First-principles data

According to LDA, a neutral S-on-Sb antisite in SbSBr in Pnma (24-atom cell, from the pure elements) (remark: doubtful: it includes the strain energy of another functional's geometry) has a defect formation enthalpy ΔH_f of 1.85 eV.
At the r2SCAN+D3(BJ) level, a neutral S vacancy (site 1 of 7) in P2S7 in P-1 (36-atom cell, P-rich) shows a defect formation enthalpy ΔH_f of 1.33 eV.
According to PET-OMat-S (machine-learned potential), a neutral potassium vacancy defect in I₄K₂Te in I4/mmm (28-atom cell, from the pure elements) has a defect formation enthalpy ΔH_f of 2.70 eV.
At the r²SCAN level, a neutral Ta vacancy in HfTaB4 in P6/mmm (54-atom cell, from the pure elements) shows a defect formation enthalpy ΔH_f of 1.25 eV.